Computed values

the gas-phase ion-pair formation e⁻ + W(CO)4(CNMe) → W(CO)3(CNMe)⁻ + CO⁺ + e⁻ (CNMe: methyl isocyanide) was studied in r²SCAN-D4//ωB97X-D3(BJ) (remark: not checked against measurements), where its thermodynamic threshold (T = 0 K) equals 14.15 eV.
Zr2Si (I4/mcm) was studied in r²SCAN + Boltzmann transport with electron-phonon scattering (remark: this method missed its lab check on Hall coefficients for a constant mean free path; so anisotropic that a polycrystal's value can lie far from the mean), where its ordinary low-field Hall coefficient R_H for B ∥ a at 295 K (negative for electrons) equals 1.71 ×10⁻¹⁰ m³/C, its initial slope dρ_H/dB of the ordinary Hall resistivity at 295 K for B ∥ c (negative if electron-like) equals 16.6 ×10⁻¹⁰ m³/C, its low-field ordinary Hall constant at 295 K, averaged over field directions (positive if hole-like) equals 6.68 ×10⁻¹⁰ m³/C and its Hall mobility μ_H limited by electron-phonon scattering (T = 295 K, from orientationally averaged quantities) equals 33 cm²/(V s).
Within LAK on r²SCAN geometries, an O atom (bonded to 1 Ga and 2 Zn; 3.26 Å from the defect) at an O vacancy holding one H (charge -1; as H on metal; the missing O was bonded to 1 In, 1 Ga and 1 Zn; nearest metals In at 2.0 Å, Zn at 2.0 Å, Ga at 2.0 Å, Ga at 3.0 Å and Zn at 3.7 Å) in amorphous InGaZnO4 of low density (4.75 g/cm³) (remark: such values missed their lab check; a learned potential made the glass; it may ionize in a larger cell; metals trap two of the electrons, and in HSE06 such forms are almost never as stable as charge +1) is found to have a ¹⁷O QCC (C_Q) of 5.18 MHz.
Ruddlesden-Popper Sr3Ti2O7 with 1 La and 1 Na substituting for Sr per 2 formula units (lowest arrangement found, stress-free, space group P1, the ideal Ruddlesden-Popper cell's axes a ≤ b, single domain at 0 K and fixed strain) was studied in r²SCAN+rVV10 with PBEsol's Born charges and ε∞ (remark: this method missed its lab check; the cell is polar, so this may be a frozen ferroelectric's response), where its relative permittivity ε_r in the b direction from the D–E chord between ±1 MV/cm equals 124, its induced polarization along b at 1 MV/cm (stiffer sense) equals 9.87 μC cm⁻², its b-axis energy storage density (ESD) at 1 MV/cm in the stiffer sense equals 4.51 J/cm³, its induced polarization ΔP at E = 1 MV/cm in the more polarizable sense of b equals 11.85 μC cm⁻² and its stored energy density U under an electric field of 1 MV/cm in the more polarizable sense along b equals 4.73 J/cm³.
The reaction Ti(NMe2)4 → Ti(NMe2)3* + NMe2* (Ti(NMe2)4 = tetrakis(dimethylamido)titanium) at a full inhibitor layer of butanethiol (bound by BuSH → C4H9S* + ½ H2; 5.7 per nm²), less one molecule per cell, on bare Ru(0001) (1.57 nm² cell) was studied in rev-vdW-DF2//r²SCAN+rVV10 (remark: not checked against measurements; from a constrained structure, not a true saddle), where its saddle-point energy relative to the isolated reactants equals 4.82 eV, its activation barrier relative to the adsorbed state equals 5.38 eV and its change in transition-state energy due to the inhibitor (inhibited − uninhibited, most favorable site on each) equals 7.13 eV.
Within LAK + Boltzmann transport with a constant relaxation time, AuCu3-type LuGa3 (crystal structure from r2SCAN) (remark: the same calculation in r2SCAN missed its lab check on Hall coefficients for a constant mean free path) is found to have an ordinary low-field Hall coefficient R_H at 295 K (negative for electrons) of -2.65 ×10⁻¹⁰ m³/C.
an isolated pair of neutral Y and Ba atoms (lowest electronic state found, positive if the Ba end is positive) was studied in scalar-relativistic r²SCAN, where its electric dipole moment at an internuclear distance of 0.35 Å equals -1.85 D, its electric dipole moment at an internuclear distance of 0.4 Å equals -2.88 D, its electric dipole moment at an internuclear distance of 0.45 Å equals -3.09 D, its electric dipole moment at an internuclear distance of 0.5 Å equals -1.99 D, its electric dipole moment at an internuclear distance of 0.6 Å equals -1.73 D and its electric dipole moment at an internuclear distance of 0.7 Å equals -0.42 D.
Within LDA, Sn-substituted rutile TiO2 (1 Sn_Ti per 8-f.u. cell) (coherent (001) film at +2% biaxial strain, one P-1 domain, ideal rutile axes chosen so that a ≤ b, 0 K, strain held constant) (remark: the same calculation in r2SCAN+rVV10 missed its lab check; a very soft mode makes the permittivity uncertain normal to the film; functionals disagree on whether it's polar; undoped rutile TiO2 comes out much too soft) is found to have a directionally averaged static relative permittivity ε_r of 486, an out-of-plane ε(0) of 211, a static dielectric constant along a of 530, a static ε_r along b of 720 and a static dielectric constant along c of 211.
Within ωB97M-V/C-PCM//B3LYP-D4, the cleavage of the Si–Sn bond by HF in water for the SiF3-SnH3 cluster model of SiGeSn (microsolvated by 3 extra waters, 1 mol/L etchant, associative route, not the most favorable path found) (remark: this method missed its lab check) is found to have a ΔG‡ at 25 °C (maximum rise in G from the reactants or any prior minimum) of 73.8 kJ/mol.
a free-standing (110) film of 10 cation layers cut from zinc blende (F-43m) AlN (indexed using lattice parameters 4.4, 4.4 and 4.4 Å, 2×2 simulation cell, 3 H2O per 54 Å² added to each of the two surfaces) was studied in r²SCAN+rVV10 (remark: not checked against measurements), where its surface stress component parallel to the 6.17 Å lattice vector (positive = tensile) equals 2.83 N/m, its surface stress in the in-plane direction orthogonal to the 6.17 Å edge of the surface cell (positive values tensile) equals 0.27 N/m and its shear surface stress along the 6.17 Å cell edge (absolute value) equals 0.06 N/m.
Within r²SCAN, an extra Zn atom in organosilicate glass (SiCOH) with one methyl group to each Si (defect charge +2, E_F at mid-gap, mean over cells (lowest-energy site in each)) (remark: not checked against measurements; the glass is a bond-switching model) is found to have a solution energy referenced to bulk Zn of 3.83 eV and a solution energy (atomic Zn reference) of 2.36 eV.
The reaction Si-C + H2O → Si-OH + H-C of one molecule with one Si-C bond in Si36N22C28H54 model of a-SiCN:H at 39 at% H (initial state with the molecule beside one typical 1.9 Å bond, which joins the target Si (neighbors: 1 N, 3 C) to the leaving C (neighbors: 1 H, 3 Si, angles to this bond 104°, 110° and 121°)) was studied in r²SCAN+rVV10 (remark: the glass is a bond-switching model), where its Bader charge on the attacked Si atom equals 2.80 e, its QTAIM charge of the leaving C atom equals -2.09 e, its atoms-in-molecules (AIM) net charge of the molecule's oxygen equals -1.27 e and its net Bader charge on the transferring H equals 0.59 e.
Within RPBE on rescaled PBEsol geometries, cadmium as a solute on the (111) face of Ni (nickel) (Fm-3m, cubic) (with respect to substitutional Cd on a mid-terrace top-layer Ni site, unreconstructed stepped (332) surface with 11.3 Å wide terraces separated by close-packed, {111}-microfaceted B steps, one Cd every 7.3 Å along the step direction) (remark: not checked against measurements) is found to have a relative energy of the solute on a step-edge Ni lattice site of -0.33 eV, a site energy for substitution of a top-layer Ni atom at the foot of the step of 0.99 eV, an energy of the adatom site at the step, with the extra Ni atom at its bulk chemical potential of -0.30 eV and a site energy of the solute adsorbed on the terrace, with a bulk reservoir for the extra nickel atom of 0.03 eV.
the gas-phase dissociative ionization e⁻ + Mo(MeCp)(CO) → Mo(MeCp)⁺ + CO + 2 e⁻ was studied in B2GP-PLYP-D3(BJ)//ωB97X-D3(BJ) (remark: not checked against measurements; a ground state's spin is unsure; spin-contaminated), where its thermodynamic threshold (T = 0 K) equals 8.03 eV.
Within rev-vdW-DF2//r²SCAN+rVV10, the reaction Mg* + CH3OH(g) → Mg(OCH3)* + H* (on O) at a top Mg atom (originally bonded to 5 O) on clean MgO(100) (1.41 nm² slab cell) (remark: not checked against measurements; a state may be metastable) is found to have an energy of reaction for ligand uptake of 0.50 eV.
the aqueous equilibrium [Co(NH3)4(H2O)2]³⁺ + NH3 ⇌ [Co(NH3)5(H2O)]³⁺ + H2O was studied in PBE0-D3(BJ)/SMD//B3LYP-D4 with no outer waters (remark: the same calculation in ωB97M-V/SMD missed its lab check; the method's mean absolute error on like measurements is 8.8 log units), where its lg K for complex formation at 25 °C equals 9.6.
the gas-phase dissociative electron attachment e⁻ + HfCl(OEt) → HfCl⁻ + OEt was studied in ωB97M-V//ωB97X-D3(BJ) (remark: not checked against measurements; the spin-orbit correction may lower a closed shell slightly too much; a structure keeps a stray imaginary mode), where its thermodynamic threshold (T = 0 K) equals 4.98 eV.
Within RPBE+D4, diffusion of the Al vacancy along the coincidence interface of Al-terminated θ-CuAl2(001) with two sheets of graphene (3:20 coincidence cell, 15° rotation, graphene strained 3.5% and -0.4%) (remark: the same calculation in r2SCAN missed its lab check; an idealized interface; its dispersion energy is unsure) is found to have a defect segregation energy with respect to bulk CuAl2 (negative = bound) of -0.85 eV.
An ordered monolayer of the amine C8H19N (R-NH2 → RNH2*, R = octyl) on clean W(110) (molecules packed at 4.04 per nm², 2 to a cell) was studied in rev-vdW-DF2 (remark: this kind of calculation missed its lab check), where its molecular layer thickness, taken as the vertical distance from the uncoated surface's top atom to the layer's top atom, H not counted equals 9.2 Å.
H_{i} in HfO2 (hafnia) (Pca2_1, orthorhombic) (charge +1, C1 symmetry, local vibrational mode: the highest of 3, mainly a stretch of O-H) was studied in r²SCAN, where its harmonic frequency equals 3566 1/cm, its harmonic wavenumber with deuterium substituted for the hydrogen atom of the defect equals 2593 1/cm and its ω_harm (¹⁶O→¹⁸O, one O at 0.97 Å from defect H) equals 3555 1/cm.
Within scalar-relativistic LDA, the bromine–tellurium neutral-atom pair in isolation (lowest electronic state found, head-on collision, vs. center-of-mass energy) (remark: not checked against measurements) is found to have a minimum approach distance at an energy of 1 eV of 1.914 Å, a minimum approach distance at an energy of 3 eV of 1.845 Å, a minimum approach distance at an energy of 10 eV of 1.689 Å, a minimum approach distance at an energy of 30 eV of 1.475 Å, a minimum approach distance at an energy of 100 eV of 1.187 Å and a minimum approach distance at an energy of 300 eV of 0.926 Å.
Within scalar-relativistic r²SCAN, the hydrogen–cobalt neutral-atom pair in isolation (lowest electronic state identified) is found to have a HOMO energy at 0.25 Å of -3.20 eV, a HOMO energy at 0.3 Å of -3.14 eV, a HOMO energy at 0.35 Å of -3.11 eV, a HOMO energy at 0.4 Å of -5.46 eV, a HOMO energy at 0.45 Å of -5.51 eV and a HOMO energy at 0.5 Å of -5.53 eV.
As_{Si} in β-silicon nitride (charge -2, spin 1/2, about C1 symmetry, nucleus: As with 2 N at 1.88 to 1.91 Å, part of the defect and with the most spin) was studied in r²SCAN on HSE06 geometries (remark: this charge is never the stable one; the isotropic part lacks core polarization; in a test radical the isotropic part was over 25% off the all-electron value), where its A_iso(⁷⁵As) equals 142 MHz and its axial hyperfine interaction parameter b for ⁷⁵As (where A∥ = a + 2b) equals 246 MHz.
Within PBEsol ΔSCF on r²SCAN+rVV10 geometries, an O atom (in ClMoO2; bonded to Mo) of the adsorbed product of the step MoO2Cl2 → MoO2Cl* + Cl* on bare TiO2 rutile (110) surface (at a coverage of 0.87/nm²) (remark: its lab check passed, but had no case like this; the product may have lower forms) is found to have a binding energy E_b of the oxygen 1s level with respect to the vacuum level of the surface without adsorbates (calibrated to one measured line) of 536.69 eV and a ΔBE(O 1s) vs. the substrate peak of 0.58 eV.
Within HISS, O_i near the a-Al2O3/a-InGa3Zn2O8 interface (2.9 Å into the amorphous Al2O3 from interface 2, bonded to 4 Al at charge +2, bonded to 3 Al at charge -2, Fermi level at the VBM of amorphous InGa3Zn2O8, against O2 molecules) (remark: one site in one model; not checked against measurements) is found to have a formation energy for a defect charge of +1 of 0.01 eV, a formation energy for a defect charge of 0 of 0.98 eV, a formation energy for a defect charge of -1 of 3.71 eV and a formation energy for a defect charge of -2 of 5.99 eV.
Tetrakis(dimethylamido)hafnium adsorbed on a full inhibitor layer of ethanol (bound by EtOH + OH* → C2H5O* + H2O; 4.7 per nm²) on OH-terminated amorphous Ta2O5 (4.7 OH nm⁻²) (in-plane cell area 1.27 nm²) was studied in r²SCAN+rVV10 (remark: not checked against measurements; one patch of a glass that a learned potential made; the slab has a lower form), where its E_ads of the molecule (negative = bound) equals -1.43 eV.
the reaction CCCC* → 2 C2* on Al-terminated θ-CuAl2(001) was studied in RPBE//rev-vdW-DF2 (remark: not checked against measurements), where its ΔE of reaction with adsorbates at infinite separation equals 0.22 eV.
Within PBEsol, GaN (gallium(III) nitride) (P6_3mc, hexagonal) (hexagonal wurtzite, hydrostatic pressure held at 8 GPa, shear in the (0001)[1-100] system, other stresses kept at their hydrostatic values, stress and strain zeroed after pressurization) is found to have a true shear stress at a shear strain of 21% of 15.7 GPa, a true shear stress at a shear strain of 24.5% of 17.2 GPa, a true shear stress at a shear strain of 28% of 18.3 GPa, a true shear stress at a shear strain of 31.5% of 18.9 GPa and a true shear stress at a shear strain of 35% of 18.7 GPa.
the aqueous equilibrium [Sn(OH)6]²⁻ + C2H4O2 ⇌ [Sn(C2H3O2)(OH)5]²⁻ + H2O (ligand, in any protonation state: acetate) was studied in PBE0-D3(BJ)/SMD//B3LYP-D4 with 12 explicit outer waters (remark: not checked against measurements, and ωB97M-V/SMD's mean absolute error on binding constants is 1.8 log units), where its log K at 25 °C equals 5.1.
partially F-substituted Si(100)-(2×1):Cl (one Cl per dimer atom, 3.4 Cl nm⁻² exchanged for F) (1.18 nm² slab cell) was studied in r²SCAN+rVV10, where its mean QTAIM (Bader) atomic charge in the starting surface, surface Si subsequently bonded to 1 added F equals 0.74 e, its final-state mean Bader charge of surface silicon bonded to 1 added F equals 0.91 e, its d_bb(Si–Si), mean over intact back bonds, before modification, surface Si bonded to 1 added F equals 2.377 Å and its avg. Si-Si back bond length, modified surface, intact bonds, surface Si with 1 added F equals 2.378 Å.
Within transition-state theory on optB88-vdW//r²SCAN+rVV10 (no better than guessing on published processes), the initial uptake of trichloro(cyclopentadienyl)hafnium after the inhibitor acetylacetone (enol) (100 Pa; a layer with a one-molecule gap in each cell wherever it stays) on clean Cu(111) compared with amorphous SiO2 with an OH density of 4.1 nm⁻² (at 10 Pa precursor) (remark: r2SCAN+rVV10 missed its lab check on sticking probabilities; first steps on ideal surfaces, not a film's selectivity; one patch of a glass that a learned potential made; the limits are for a further step that takes 1 s or no time; the slab has a lower form; this approach missed its lab check on selectivity; uptake on Cu(111) is rough; uptake on SiO2 may be too low) is found to have a minimum log10 ratio of the uptake rate on Cu(111) to that on SiO2 at 150 °C of -8.7, a minimum log10 ratio of the uptake rate on Cu(111) to that on SiO2 at 250 °C of -9.6, a minimum log10 ratio of the uptake rate on Cu(111) to that on SiO2 at 350 °C of -9.9, a maximum log10 ratio of uptake rates, Cu(111) over SiO2, at 150 °C (upper bound) of 0.1, a maximum log10 ratio of uptake rates, Cu(111) over SiO2, at 250 °C (upper bound) of 0.7 and a maximum log10 ratio of uptake rates, Cu(111) over SiO2, at 350 °C (upper bound) of 1.0.
A Si atom (bonded to 4 Si at 2.39 to 2.56 Å; 1.4 Å from the defect's centre; 1.0 Å into the Si from the interface) at an O vacancy (charge 0; 0.2 Å into the amorphous SiO2 from the interface) in a stack of SiO2/Si(001) (model 2) was studied in HSE06 ΔSCF (remark: atoms' shifts narrowly missed their lab check; one small model of the interface; the frozen core made Si's shifts 12% too large in test molecules), where its Si 2p XPS chemical shift from the mean binding energy inside the defect-free silicon equals 0.51 eV.